DFT results

We ran MACE-MPA-0 (machine-learned potential) on beta-B2O3 (Cmc21) and found that its E_f is -2.53 eV atom⁻¹. Experiment gives B2O3 (phase not stated) a formation enthalpy of -1272.8 kJ/mol, or -2.6383 eV/atom (298 K, crystalline).

We ran SevenNet-0 (machine-learned potential) on AuCu2GeTe4 (P1) and found that its E_f is -0.14 eV atom⁻¹.

When MoW2S8 (P-3m1) is calculated with MS1 (remark: doubtful: it includes the strain energy of another functional's geometry), the E_f is -0.01 eV atom⁻¹.

When NbSbO5 (P4/nmm) is calculated with MS1, the E_f is -1.95 eV atom⁻¹.

We ran revTPSS on Ba2Sb2O7 (C2/m) (remark: doubtful: it includes the strain energy of another functional's geometry) and found that its E_f is -1.95 eV atom⁻¹.

When NbCr3Al2C2 (P3m1) is calculated with DFT (PBEsol), the E_f is -0.27 eV atom⁻¹.

We ran DFT (PBEsol) on ZrNi8 (I4/mmm) and found that its E_f is -0.17 eV atom⁻¹.

When C2H9N4O4P (Cc) is calculated with PBEsol+D3 (remark: doubtful: it includes the strain energy of another functional's geometry), the E_f is -0.91 eV atom⁻¹.

When NaIn2I3 (Immm) is calculated with hybrid DFT (HSE06), the E_f is -0.87 eV atom⁻¹.

We ran SevenNet-l3i5 (machine-learned potential) on Mn5Co6Al (Cmmm) and found that its E_f is -0.10 eV atom⁻¹.

When BaV2SnO6 (P4/mmm) is calculated with WC (remark: doubtful: it includes the strain energy of another functional's geometry), the E_f is -2.55 eV atom⁻¹.

When In4Bi2Se9 (P-1) is calculated with r2SCAN+rVV10 (remark: doubtful: it includes the strain energy of another functional's geometry), the E_f is -0.58 eV atom⁻¹.

When LiGeBiS3 (P3m1) is calculated with RPA@r2SCAN, the E_f is -0.65 eV atom⁻¹.

We ran DFT (LDA) on URh2Si2 (P4/nmm) and found that its E_f is -0.72 eV atom⁻¹.

When MoReSe4 (P21/m) is calculated with r2SCAN+D3(BJ), the E_f is -0.49 eV atom⁻¹.

We ran DFT (r2SCAN) on AuSbTe2 (Amm2) and found that its E_f is -0.05 eV atom⁻¹.

When La2Ni3MnGa4 (P-4m2) is calculated with hybrid DFT (HSE06), the E_f is -0.52 eV atom⁻¹.

We ran DFT (r2SCAN) on LiAg3HfTe4 (P-43m) and found that its E_f is -0.58 eV atom⁻¹.

When Ta6W5Nb (Immm) is calculated with DFT (r2SCAN), the E_f is -0.08 eV atom⁻¹.

We ran DFT (LDA) on Ni4Al (I4/m) (remark: doubtful: it includes the strain energy of another functional's geometry) and found that its E_f is -0.33 eV atom⁻¹.

We ran DFT (PBEsol) on BiNbO4 (C2/c) and found that its E_f is -2.23 eV atom⁻¹.

We ran DFT (r2SCAN) on FeRuN4 (P21212) (remark: doubtful) and found that its E_f is 0.26 eV atom⁻¹.

When Sn2SiSSe5 (P3m1) is calculated with rev-vdW-DF2, the E_f is -0.28 eV atom⁻¹.

When TiTa2RhAl8 (Pmm2) is calculated with PET-OMat-S (machine-learned potential), the E_f is -0.38 eV atom⁻¹.